First-principles data

With PBE0@PBE, we obtain for monoclinic Ge1 N2 O1 Si1 (space group No. 4) (+2% biaxial strain in the (100) plane, other dimensions held) a calculated smallest direct gap of 5.509 eV.
Calculations on double perovskite MgLa₂TiO₆ (-1.6% uniaxial strain along [100]) with DFT (PBEsol) yield a calculated smallest direct gap of 3.307 eV.